Computed values

SnSi6C7 (space group R3m, #160), +3% biaxial strain in the (0001) plane, other dimensions held by r²SCAN → average nearest-neighbor distance 1.908 angstrom, minimum first-shell coordination distance d_min of C 1.852 angstrom, distance from C to its farthest first-shell neighbor 2.075 angstrom
Mo2S3Se, sheet, -0.75% uniaxial strain along a shortest lattice vector by HSE06@PBE → theoretical band gap Eg 2.2 eV
ScBN2 (space group P3m1, #156) by PBE → mean atomic volume 10 A^3/atom
RuSi2 (space group Fm-3m) by rSCAN → electronic DOS in a window of about ±0.2 eV centered on the Fermi energy 0.698 states/eV per atom, mean Fermi speed 5.978 10⁵ m/s